{"formula": "FeSb₃(PO₄)₆", "sg": "R3, rhombohedral", "xc": "r2SCAN+U", "iron site moment [μ_B]": 4.10}
{"formula": "Ti₄Pd₄Au", "sg": "I4/mmm, tetragonal", "xc": "r²SCAN", "titanium site moment [μ_B]": 0.37, "palladium site moment [μ_B]": 0.07, "gold site moment [μ_B]": 0.04}
{"formula": "CsRb₂Mo₃F₁₂", "sg": "R-3m, rhombohedral", "xc": "r2SCAN+U", "molybdenum site moment [μ_B]": 1.69}
{"formula": "Sc₁₂HfAl₃", "sg": "P4/mmm, tetragonal", "xc": "r²SCAN", "hafnium site moment [μ_B]": 0.20}
{"formula": "Ba₂CuCl₆", "sg": "P2₁/c, monoclinic", "xc": "r2SCAN+rVV10", "copper site moment [μ_B]": 0.58}
{"formula": "NiMn₂O₆", "sg": "P-31m, trigonal", "xc": "r2SCAN+U+rVV10", "nickel site moment [μ_B]": 0.20, "manganese site moment [μ_B]": 2.66, "oxygen site moment [μ_B]": -0.05}
{"formula": "Ti4Ni2O", "sg": "Fd-3m", "xc": "r²SCAN", "nickel site moment [μ_B]": 0.41}
{"formula": "Ti₂VCo₃", "sg": "P4/mmm, tetragonal", "xc": "r²SCAN", "titanium site moment [μ_B]": -0.28, "vanadium site moment [μ_B]": 0.74}
{"formula": "MgPaI6", "sg": "C2/m", "xc": "r2SCAN+rVV10", "protactinium site moment [μ_B]": 1.03}
{"formula": "C₁₄H₂₄Cu₂O₁₈", "sg": "P-1, triclinic", "xc": "r2SCAN+rVV10", "copper site moment [μ_B]": 0.72}
{"formula": "CeCu₆O₈I", "sg": "Fm-3m, cubic", "xc": "r²SCAN", "oxygen site moment [μ_B]": 0.03}
{"formula": "LiCrSnF₆", "sg": "P312, trigonal", "xc": "r2SCAN+U", "chromium site moment [μ_B]": 2.41}
{"formula": "CsBeMnSe₃", "sg": "Cmcm, orthorhombic", "xc": "r2SCAN+rVV10", "manganese site moment [μ_B]": 3.95}
{"formula": "Sr₂BiMnSe₅", "sg": "Cmc2₁, orthorhombic", "xc": "r2SCAN+rVV10", "manganese site moment [μ_B]": 3.81}
{"formula": "pyrochlore europium hafnate", "xc": "r²SCAN", "europium site moment [μ_B]": 5.99}
{"formula": "CrMnCoSi", "sg": "F-43m, cubic", "xc": "r²SCAN", "chromium site moment [μ_B]": -2.20, "manganese site moment [μ_B]": 3.22, "cobalt site moment [μ_B]": 1.19}